BiInSe2Te (R3m) by PET-OMAD-S+D3(BJ) (machine-learned potential) -> enthalpy of formation -0.3 eV per atom
monoclinic HfSi$_5$N$_8$ (Pm) by DFT (LDA) -> enthalpy of formation -1.4 eV per atom
monoclinic scandium indium gallium nitride (Sc$_2$InGaN$_4$) (C2) by PET-OMAD-S (machine-learned potential) -> enthalpy of formation -1.0 eV per atom
cubic lanthanum indium oxide (LaInO$_3$) (Pm$\bar{3}$m) by optB88-vdW (remark: doubtful: it includes the strain energy of another functional's geometry) -> enthalpy of formation -2.5 eV per atom